Calculated properties

With DD-PBE0 on HSE06 geometries, we obtain for a lattice vacancy in Ge (at the measured lattice, charge -3, spin 1/2, about C1 symmetry, nucleus: Ge with 3 Ge at 2.49 to 2.53 Å, with the most spin) (remark: probably depends on the cell's size; sensitive to the k-mesh; the isotropic part lacks core polarization) an isotropic ⁷³Ge hyperfine coupling a of -142 MHz and an axial ⁷³Ge hyperfine coupling b (A∥ = a + 2b) of -5.66 MHz. With HSE06 hybrid DFT, we obtain for interstitial Si in zinc-blende SiGe (F-43m) (an ordered alloy, charge +1, spin 1/2, about C1 symmetry, nucleus: Ge with 5 Si at 2.39 to 2.76 Å and 2 Ge at 2.49 to 2.77 Å, part of the defect, 2.39 Å from the atom with the most spin) (remark: this charge is never the stable one; sensitive to the k-mesh; rough, as it's sensitive to the k-mesh; the isotropic part lacks core polarization) an isotropic ⁷³Ge hyperfine coupling a of 4.73 MHz and an axial ⁷³Ge hyperfine coupling b (A∥ = a + 2b) of -6.20 MHz. With HSE06 hybrid DFT, we obtain for N on O's site next to interstitial H in rutile GeO2 (P42/mnm) (charge +1, spin 1/2, about Cs symmetry, nucleus: Ge with 5 O at 1.87 to 1.89 Å and 1 N at 1.95 Å, 1.95 Å from the atom with the most spin) (remark: the isotropic part lacks core polarization) an isotropic ⁷³Ge hyperfine coupling a of 13.7 MHz and an axial ⁷³Ge hyperfine coupling b (A∥ = a + 2b) of 0.42 MHz. With r2SCAN on HSE06 geometries, we obtain for Ge on Si's site next to a vacancy of N in β-Si3N4 (P63/m) (charge -2, spin 1/2, on the N site with 3 Si at a mean 1.74 Å, about Cs symmetry, nucleus: Ge with 3 N at 2.01 to 2.15 Å and 2 Si at 2.43 Å, part of the defect and with the most spin) (remark: the isotropic part lacks core polarization) an isotropic ⁷³Ge hyperfine coupling a of -503 MHz and an axial ⁷³Ge hyperfine coupling b (A∥ = a + 2b) of -10.4 MHz.